At the DFT-r2SCAN level, Li2Pb3Pd3 (space group #193) shows a ΔHf of -0.4 eV atom⁻¹.